Computed values

vacancy on an N site with S incorporated, near the interface of SiO₂ on Si₃N₄, at a depth of 1.1 Å in amorphous SiO₂ from interface 1; HISS (remark: one site in one model; the defect moves or rebonds away from this site; its rebonding leaves an atom further out short of a bond; not checked against measurements); binding energy with respect to atomic S (positive = exothermic binding), q = +1 → +1: 3.02 eV; binding energy with respect to atomic S (positive = exothermic binding), q = 0 → 0: 2.28 eV; binding energy with respect to atomic S (positive = exothermic binding), q = -1 → -1: 2.61 eV; binding energy of S relative to a free S atom (positive if bound), Fermi level at the VBM of amorphous Si₃N₄: 3.02 eV; S binding energy with EF at midgap of a-Si₃N₄ (free-atom reference, positive = bound): 2.86 eV; energy required to remove the S atom to a free atom, with the Fermi level at the CBM of amorphous Si₃N₄: 2.61 eV
an O vacancy with added S near the interface of amorphous SiO2 on amorphous InGaZnO4, 0.7 Å into the amorphous InGaZnO4 from interface 2; r2SCAN (remark: one site in one model; a lower structure may be missing; not checked against measurements); binding energy with respect to atomic S (positive = exothermic binding), q = +2 → +2: 2.16 eV; binding energy of S relative to a free S atom (positive if bound), Fermi level at the VBM of amorphous InGaZnO₄: 2.16 eV; S binding energy with EF at midgap of a-InGaZnO₄ (free-atom reference, positive = bound): 2.16 eV; energy required to remove the S atom to a free atom, with the Fermi level at the CBM of amorphous InGaZnO₄: 3.27 eV
S-decorated O vacancy close to the interface of HfO₂ on Si(001), 0.3 Å deep in a-HfO₂ from interface 1 (top (001) surface of Si); HISS (remark: one site in one model; not checked against measurements); binding energy with respect to atomic S (positive = exothermic binding), q = +1 → +1: 5.31 eV